- rhombohedral CuPdAl₂O₄ [#166]: DFT (r2SCAN) volume 10.1 Å³/atom
- half-Heusler LiInSi: r²SCAN+rVV10 volume 20.1 Å³/atom
- wolframite InTaO4 [P2/c]: DFT (r2SCAN) r2SCAN high-frequency relative permittivity 4.49
- rhombohedral PbYBiZrO₆ [#146]: r²SCAN+rVV10 volume 15.0 Å³/atom
- rhombohedral Na₂MnGeF₆ [#146]: r²SCAN+U (remark: the magnetic order is undecided) site magnetic moment (max.) 4.26 Bohr magnetons, magnetisation μ0M 0.43 T, E(lowest non-FM order) − E(FM) 0.0 meV per magnetic atom
- VB2 [I41/amd]: DFT (r2SCAN) 300 K resistivity of 8-nm-wide square nanowires calculated with the r²SCAN functional 20.7 micro-ohm cm
- cubic FrH [#221]: DFT (r2SCAN) r2SCAN high-frequency relative permittivity 3.57
- rhombohedral Ag₃Au₃Nb₂Te₈ [#160]: r²SCAN+rVV10 density 7.12 g/cm^3, E_compound − E_competing phases 18 meV atom⁻¹, cohesive energy (E_coh) 3.62 eV/atom
- MoRu3BeSi2 [Pnma]: DFT (r2SCAN) formation energy per atom -0.42 eV/atom
- trigonal Lu₃SiSe₂ [#164], spin-orbit: if heavy: the Boltzmann equation for a metal (on r²SCAN's electron-phonon coupling, with PBEsol's spin-orbit correction) phonon-limited electrical resistivity at 300 K (r2SCAN, including any spin-orbit correction) 24.68 micro-ohm cm, r2SCAN electron-phonon resistivity at 300 K in the lowest-resistivity direction, including any SOC correction 23.70 micro-ohm cm, ratio of worst-direction to best-direction resistivity in r2SCAN, after any SOC correction 1.06, conduction-electron mean free path at 300 K calculated with r2SCAN plus any correction for spin-orbit interaction 8.5 nm, electron mean free time in the Drude model at 300 K 10.4 fs, r2SCAN square-wire resistivity ρ (w = 8 nm, T = 300 K, any SOC correction included) 52.1 micro-ohm cm
- orthorhombic Sr₁₈NiTi₆Ge₂O₃₆ [#69]: DFT (r2SCAN) volume 13.3 Å³/atom
- LiMgGa10O16 [C2221]: r²SCAN, from the Fermi surface direction-averaged plasma frequency 2.63 eV